Simulation summary

alpha-Bi2O3 (space group P21/c), at 5 GPa by DD-RSH-CAM => calculated smallest direct gap 3.770 eV [experiment: Bi2O3 (β, tetragonal, P-421c) at ambient pressure: band gap = 2.58 eV]
SbAlSe3 (space group R3m) by optB86b-vdW => calculated smallest direct gap 0.571 eV
chalcopyrite CdSiP2, +1.5% uniaxial strain along [100], other dimensions held by r2SCAN+D3(BJ) => calculated smallest direct gap 1.561 eV [experiment: unstrained CdSiP2 (chalcopyrite, I-42d): smallest direct gap = 2.65 eV (293 K, thermoreflectance)]
CdS (space group R3m), +1.5% biaxial strain in the (0001) plane by HSE06 => calculated smallest direct gap 2.098 eV, energy relative to the unstrained cell 3.477 meV/atom, mean in-plane stress, positive in tension 1.444 GPa [experiment: unstrained CdS (P63mc): band gap = 2.53 eV (298 K)]
Ca5B3O9F (space group Cm) by PBEsol+D3(BJ) => calculated smallest direct gap 4.202 eV
Hf2SnS4Se2 (space group P-3m1) by LDA => calculated smallest direct gap 0.883 eV
calcite-type CdCO3, at 1.5 GPa by M08-HX => calculated smallest direct gap 8.882 eV
ordered InAs0.8Sb0.2 (space group I-4m2), +1.6% uniaxial strain along [001] by HISS+SOC => calculated smallest direct gap 0.343 eV, energy relative to the unstrained cell 1.444 meV/atom, uniaxial stress, positive in tension 1.010 GPa
CdSiN2 (space group I-42d) by HISS+SOC => calculated smallest direct gap 4.373 eV
NaLi2BiBr6 (space group R-3), +0.75% biaxial strain in the (0001) plane by r²SCAN => calculated smallest direct gap 3.894 eV
Lu2Se3 (space group P-3m1) by r2SCAN+SOC => calculated smallest direct gap 2.905 eV
SiH3Cl (space group Pmn21) by HSE12s => calculated smallest direct gap 6.697 eV
B4AsSb3 (space group I-42m) by HSE06 => calculated smallest direct gap 1.410 eV
InGaZnO4 (space group R3m) by HSE06 => calculated smallest direct gap 3.037 eV [experiment: InGaZnO4 (R-3m): band gap = 3.5 eV (single crystal)]
Y2ScCu3O6 (space group C2/m) by DD-r2SCANH => calculated smallest direct gap 4.432 eV
RbNbO3 (space group P4mm) by HSE06 => calculated smallest direct gap 4.072 eV